In1 Rh7 (space group Fm-3m) / DFT-HSE06 (remark: without LO-TO splitting) / maximum zone-center phonon frequency (no LO-TO splitting): 260 cm^-1
Co3 Cu2 Ni2 (space group R3m) / EAM (force field) (remark: without LO-TO splitting) / maximum zone-center phonon frequency (no LO-TO splitting): 309 cm^-1
C20H12N4S4 (space group C2/c), pressure: 2 GPa / PET-OMat-S+D3(BJ) (machine-learned potential) (remark: without LO-TO splitting) / maximum zone-center phonon frequency (no LO-TO splitting): 3201 cm^-1
PdNiCuSb (space group Pmmm) / SevenNet-0 (machine-learned potential) (remark: without LO-TO splitting) / maximum zone-center phonon frequency (no LO-TO splitting): 181 cm^-1
Au1 O2 Sb1 (space group P63/mmc) / optB88-vdW (remark: without LO-TO splitting) / maximum zone-center phonon frequency (no LO-TO splitting): 581 cm^-1
Bi1 Cs1 Li1 Tl1 (space group R3m) / MACE-MPA-0 (machine-learned potential) (remark: without LO-TO splitting) / maximum zone-center phonon frequency (no LO-TO splitting): 270 cm^-1
C3H9Br2IS (space group C2/c), pressure: 2 GPa / DFT-r2SCAN (remark: without LO-TO splitting) / maximum zone-center phonon frequency (no LO-TO splitting): 3217 cm^-1
4H-Ge (space group P63/mmc) / GFN1-xTB (tight binding) (remark: without LO-TO splitting) / maximum zone-center phonon frequency (no LO-TO splitting): 231 cm^-1 [experimental value: Ge (diamond type, Fd-3m): highest zone-centre phonon = 301 cm⁻¹ (Raman scattering)]